Formula & Space group & System & Functional & Computed smallest direct gap [eV] & experiment \\
\hline
BaSnZr2O6 & Pmm2 & -0.5% biaxial strain in the (001) plane & r²SCAN & 3.327 & - \\
Ga$_2$InN$_3$ & #156 & - & PBE0@PBE & 1.884 & - \\
La$_2$MgO$_4$ & #139 & -0.8% (001) biaxial strain & GGA-PBEsol & 2.456 & - \\
Mo$_4$S$_5$Se$_3$ & #156 & +1% (0001) biaxial strain & LDA & 0.704 & - \\
CdMgSe$_2$ & #160 & +1% (10$\bar{1}$0) biaxial strain, out-of-plane dimension fixed & PBE0@PBE & 2.650 & - \\
HfZrTi2O8 & C222 & -1.5% uniaxial strain along [010] & r²SCAN & 2.595 & - \\
BiTaK$_2$O$_6$ & #225 & lattice parameters set to K$_2$TaNbO$_6$ values & LDA & 1.425 & - \\
AlGa$_2$As$_2$Sb & #119 & - & PBEsol+D3(BJ) & 0.430 & - \\
6H-PbI$_2$ & - & - & LDA & 1.900 & PbI2 (hexagonal, P-3m1): band gap 2.32 eV (298 K) \\
zinc-blende AlP & F-43m & +3.6% uniaxial strain along [110] & GW (G₀W₀@PBE) & 3.620 & unstrained AlP (F-43m): smallest direct gap 3.6 eV (298 K, at zone centre) \\
Mg4SSeTe2 & P-42m & - & HSE06@PBE & 2.638 & - \\
MoW$_2$Si$_6$ & #21 & +3% (001) biaxial strain, out-of-plane dimension fixed & HSE06 & 0.732 & - \\